## La3Co2Ga3 (C2/m)
r2SCAN results
lightness in the CIE L*a*b* color space: 78
CIE a*: 2
color parameter b*: -2
C*_ab: 3

## Sc4Rh2PdZn (No. 166)
r2SCAN results
lightness in the CIE L*a*b* color space: 71
CIE a*: 2
color parameter b*: 14
C*_ab: 14

## Ca5RhAg4 (No. 123)
r2SCAN results
lightness in the CIE L*a*b* color space: 85
CIE a*: -1
color parameter b*: 5
C*_ab: 5

## PdPtCu (I4mm)
r2SCAN results
lightness in the CIE L*a*b* color space: 86
CIE a*: 0.00
color parameter b*: 5
C*_ab: 5

## BaCaSn4 (No. 216)
r2SCAN results
lightness in the CIE L*a*b* color space: 86
CIE a*: 2
color parameter b*: 11
C*_ab: 11

## Hf2CrIn (No. 123)
r2SCAN results
lightness in the CIE L*a*b* color space: 77
CIE a*: 4
color parameter b*: -6
C*_ab: 7

## Y3PtAu2In3 (No. 189)
r2SCAN results
lightness in the CIE L*a*b* color space: 77
CIE a*: 2
color parameter b*: 3
C*_ab: 4

## Mg6NiAg5 (No. 71)
r2SCAN results
lightness in the CIE L*a*b* color space: 88
CIE a*: -3
color parameter b*: -5
C*_ab: 6

## Ni9IrGe2 (P4/mmm)
r2SCAN results
lightness in the CIE L*a*b* color space: 85
CIE a*: 0.00
color parameter b*: 4
C*_ab: 4

## Cu6Au5Ge (No. 71)
r2SCAN results
lightness in the CIE L*a*b* color space: 86
CIE a*: 2
color parameter b*: 9
C*_ab: 9

## CaCoGa6 (No. 123)
r2SCAN results
lightness in the CIE L*a*b* color space: 80
CIE a*: -2
color parameter b*: 2
C*_ab: 3

## Mg4Ni2In3 (No. 12)
r2SCAN results
lightness in the CIE L*a*b* color space: 81
CIE a*: 2
color parameter b*: -5
C*_ab: 5

## TaRhPd6 (No. 139)
r2SCAN results
lightness in the CIE L*a*b* color space: 85
CIE a*: 0.00
color parameter b*: 2
C*_ab: 2

## Mo2C (P-31m)
r2SCAN results
lightness in the CIE L*a*b* color space: 79
CIE a*: 0.00
color parameter b*: 2
C*_ab: 2

## Pd4SnSb3 (No. 44)
r2SCAN results
lightness in the CIE L*a*b* color space: 86
CIE a*: -1
color parameter b*: 12
C*_ab: 12

## Hf3Rh (P4/mmm)
r2SCAN results
lightness in the CIE L*a*b* color space: 80
CIE a*: -3
color parameter b*: 6
C*_ab: 7